An ordered monolayer of the alcohol C4H10O (R-OH → RO* + H*, R = butyl, H* on a surface anion) on bare monoclinic HfO2(001) (2.53 molecules per nm², 2 per cell) was studied in rev-vdW-DF2 (remark: this kind of calculation missed its lab check; such changes were mostly too negative), where its change in work function after coating, taken as the vacuum-level step with band bending neglected equals -1.16 eV. An In atom (bonded to 6 O; 3.02 Å from the defect) at interstitial H (charge -1; as a hydroxyl; nearest metals Zn at 2.3 Å, In at 2.6 Å, Zn at 2.9 Å, In at 2.9 Å and Ga at 2.9 Å) in low-density amorphous structure of InGaZnO$_{4}$ at 5.53 grams per cubic centimetre was studied in DFT-r2SCAN (remark: not checked against measurements; a learned potential made the glass; metals trap two of the electrons, and in HSE06 such forms are almost never as stable as charge +1; without the cell's charged background, about 0.2 eV higher per unit of positive charge; with the core hole its sign may differ), where its initial-state ΔBE(In 1s) vs. the In mean in the defect-free film equals -0.56 eV and its In 1s binding energy shift in the initial-state approximation, relative to the same atom without the defect equals -0.20 eV.